Simulation summary

[r2SCAN ΔSCF on r2SCAN+rVV10 geometries] F-terminated m-HfO2(-111) (18.3 F nm⁻²), surface Hf atom (bonded to 5 F and O, and to N of the adsorbate; 0.7 Å below the adsorbate-free surface's top heavy atom) beside intact adsorbed ZrCp(NMe2)3, surface concentration Γ = 0.76 nm⁻² (remark: its lab check passed, but had no case like this; the surface is metastable, as it has a lower form; partly dissociated, with a bond stretched by over 18%; its calibration, in a metal, may not carry over; a bond of the surface opens; less sure, as electrons probably drifted into a level that the hole pulls down; less sure for a transition metal in a compound): Hf 4f7/2 binding energy (referenced to the vacuum level of the adsorbate-free surface, calibrated to one measured line) = 25.30 eV